## FeIr₈ (No. 139)
r2SCAN results
calculated band gap: 0.0 eV